According to DFT-PBEsol, fluorite-type cobalt disilicide (Fm3̄m) (-0.75% [001] uniaxial strain) has a phonon-limited resistivity at 300 K of 9.0 μΩ cm. In experiments on unstrained CoSi2 (Fm-3m), the resistivity is 24 μΩ cm.